Calculated properties

When a (112̄0)-oriented surface of rhombohedral zirconium titanium vanadium nitride (Zr₂TiVN₄) in R3m (4.6-Å-thick slab) is calculated with HSE06, the DOS within ~0.2 eV of E_F is 0.434 states/eV per atom. We ran vdW-DF-C09 on a (100)-oriented surface of tetragonal MgPd₅Zn₂ intermetallic in I4/mmm (10.2-Å-thick slab) (remark: doubtful: it includes the strain energy of another functional's geometry) and found that its γ_surf is 1.9 J/m2. We ran r²SCAN on a neutral thallium-on-sodium antisite defect (Tl_Na) in cubic francium sodium thallium chloride (Fr₂NaTlCl₆) in Fm3̄m (vs. pure elements, 40 atoms/cell) and found that its formation energy E_f is 2.0 eV. When Sb substituting for Sn (site 1 of 2) in MgSnO2 in Pmm2 (1 in 6) is calculated with SCAN+rVV10 (remark: doubtful), the ΔE_sub is 1.4 eV. We ran r2SCAN+D3(BJ)-ATM on a neutral strontium-site vacancy (V_Sr) in rhombohedral sodium strontium tantalum oxide (NaSr₃TaO₆) in R3̄c (supercell size: 44 atoms) and found that its cell spin magnetic moment is 2 Bohr magnetons and its maximum atom-resolved spin moment is 0.522 Bohr magnetons. We ran WC on a (110)-oriented surface of orthorhombic titanium aluminum oxide (Ti₃AlO) in Cmcm (5.8-Å-thick slab) and found that its DOS within ~0.2 eV of E_F is 1.074 states/eV per atom. We ran r²SCAN on Pd3AuZn in C2/c and found that its shortest interatomic contact is 2.722 Å. When orthorhombic CoNiAgCu intermetallic in Pmm2 is calculated with r²SCAN, the DOS within ~0.4 eV of E_F is 0.690 states/eV per atom, the degree of spin polarisation around E_F is -56.93 % and the maximum atom-resolved spin moment is 2.074 Bohr magnetons. When the (100) surface of BaAuNiSn2 in P4/nmm (9.4 Å film) is calculated with r²SCAN (remark: doubtful), the DOS within ~0.2 eV of E_F is 0.709 states/eV per atom. We ran HSE06 on a rhenium-for-silicon substitution (Re_Si) in akimotoite (MgSiO₃) in R3̄ (1 out of 8) (remark: doubtful: differences from other cells or methods may come from unequal k-meshes, smearings or other settings) and found that its maximum atom-resolved spin moment is 1.713 Bohr magnetons. When a lead-for-aluminum substitution (Pb_Al) in Heusler TiCo₂Al (1 out of 8) is calculated with LDA (remark: doubtful: it includes the strain energy of another functional's geometry), the ΔE_sub is 2.7 eV. We ran RS-DDH on an indium-for-thallium substitution (In_Tl) in monoclinic Cl2 H1 Tl1 in P2₁/m (1 out of 8) and found that its calculated largest gap near E_F is 4.856 eV and its calculated energy separation between the highest filled and lowest empty states is 4.856 eV. When a (001)-oriented surface of orthorhombic UPt intermetallic in Cmcm (7.9-Å-thick slab) is calculated with BEEF-vdW (remark: doubtful), the WF is 3.8 eV. When a neutral iron-site vacancy (V_Fe) in hexagonal FeIrGa intermetallic in P6̄2m (supercell size: 27 atoms) is calculated with PBEsol+DMFT, the largest paramagnetic-state d-shell local moment at long times is 2.648 Bohr magnetons and the maximum short-time (τ = 0) d-shell moment is 2.838 Bohr magnetons. When Sn6GeSi3 in R3m is calculated with HSE06 (remark: doubtful), the DOS within ~0.4 eV of E_F is 0.075 states/eV per atom. When tetragonal IrRh₂Ni₅ intermetallic in I4/mmm is calculated with PBEsol+DMFT, the largest paramagnetic-state d-shell local moment at long times is 0.348 Bohr magnetons and the maximum short-time (τ = 0) d-shell moment is 1.242 Bohr magnetons. We ran LDA on an indium-for-cadmium substitution (In_Cd) (site 4 of 4) in trigonal cadmium mercury telluride (Cd₂HgTe₃) in P3m1 (1 out of 12) and found that its calculated energy separation between the highest filled and lowest empty states is 0.000 eV. When a selenium-for-tellurium substitution (Se_Te) (3-fold site) in rhombohedral tin telluride (Sn₂Te₃) in R3̄m (1 out of 21) is calculated with r2SCAN+rVV10, the lattice parameter a is 4.241 Å, the lattice parameter c is 30.18 Å, the average of the 3 shortest interatomic distances from the doping site is 2.770 Å and the relative change in volume per atom is -0.764 %. When a neutral Ag vacancy (site 3 of 7) in Ag14GaGe in Amm2 (32-atom cell) is calculated with LDA, the DOS within ~0.4 eV of E_F is 0.293 states/eV per atom. We ran GGA-PBEsol on a (100)-oriented film of LaPtAuAl₂ intermetallic (≈9-Å-thick layer, indices in the ordered crystal's lattice basis) and found that its lattice parameter a is 4.368 Å, its b lattice parameter is 10.37 Å, its avg. NN distance r_NN is 2.633 Å and its thickness d from the bottommost to the topmost atom is 6.864 Å. When Mo substituting for W (site 1 of 3) in VW3N4 in Pmm2 (1 in 12) is calculated with SevenNet-0 (machine-learned potential), the ΔE_sub is -0.5 eV. When a neutral zinc-site vacancy (V_Zn) (site 4 of 5) in triclinic cadmium mercury zinc sulfide (Cd₂HgZn₅S₈) in P1 (vs. pure elements, 32 atoms/cell) is calculated with GGA-PBEsol, the formation energy E_f is 4.0 eV. We ran HSE06 on a (0001)-oriented surface of trigonal Rh₂Pt intermetallic in P3̄m1 (6.6-Å-thick slab) and found that its DOS within ~0.2 eV of E_F is 1.524 states/eV per atom. We ran GGA-PBEsol on Sc substituting for As in Ag3AsO4 in P-43n (1 in 4) and found that its ΔE_sub is -2.9 eV. We ran HSE06 on cubic Cr₂Al₃ intermetallic in P4₁32 (remark: doubtful: it includes the strain energy of another functional's geometry) and found that its E_f is 0.3 eV per atom. In the lab, Cr0.4Al0.6 (alloy) shows a formation enthalpy of -3.6 kcal/mol. When a neutral S vacancy (site 6 of 7) in ZrSn3S7Se in P1 (24-atom cell, from the pure elements) is calculated with LDA (remark: doubtful: it includes the strain energy of another functional's geometry), the formation energy E_f is 1.6 eV. We ran r²SCAN on Ta substituting for Ti in Ti3Cu in Pm-3m (1 in 24) and found that its ΔE_sub is 0.1 eV. When the (11-20) surface of Ga4AlP3As2 in R3m (7.8 Å film) is calculated with HISS+SOC, the calculated lowest direct band-gap energy E_dir is 2.495 eV. When a scandium-for-tantalum substitution (Sc_Ta) (14-fold site) in orthorhombic Ta₅Al₃ intermetallic in Fmmm (1 out of 20) is calculated with GGA-PBEsol, the DOS within ~0.4 eV of E_F is 0.528 states/eV per atom. When CaCrF5 in C2/c is calculated with HSE06, the magnetic moment is 0.4 μ_B/atom. When monoclinic calcium vanadium oxide (CaV₂O₆) in C2/m is calculated with TPSSh, the calculated largest gap near E_F is 3.903 eV and the calculated energy separation between the highest filled and lowest empty states is 3.903 eV. When monoclinic Cu2 P1 S6 Sb1 in Cm is calculated with LDA, the E_f is -0.2 eV per atom.